Simulation summary

Nb₆MoPd (I4/mmm, tetragonal), biaxial ε∥ = -1.5%, (110) plane by DFT-r2SCAN => density of states N(E) averaged over approximately EF ± 0.2 eV 0.742 states/eV per atom, elastic strain energy 6.795 meV/atom, average in-plane stress (σxx + σyy)/2 (tensile > 0) -4.032 GPa
CsSrSb (P6₃/mmc, hexagonal) by MACE-MPA-0 (machine-learned potential) (remark: without LO-TO splitting) => top zone-centre optical mode 102 1/cm